Q: What does r2SCAN+rVV10, against HSE06's band edges give for the point defect H_{i} in In8SbAs7 in F-43m, no. 216?
A: The formation energy of interstitial H⁺ with the Fermi level at the valence band maximum is 1.36 eV.

Task: estimate the r²SCAN result for Ti2HfC(150) in Cmmm, no. 65.
Answer: E_surf 2.11 J m⁻²

Task: estimate the GGA-PBEsol result for the point defect O_{i} in ZrHfN2 in R-3m, no. 166.
Answer: O binding energy (one added atom) 0.45 eV, relaxation volume of one O interstitial 10.9 Å3 and net spin moment change of the simulation cell after inserting one oxygen atom 0.00 μB

Task: estimate the GGA-PBEsol result for In2GeTe in I-42d, no. 122.
Answer: computed bandgap energy 0.00 eV